DFT results

At the r²SCAN level, Pt2CuAl [P4/mmm] shows a volume per atom of 14 A^3/atom.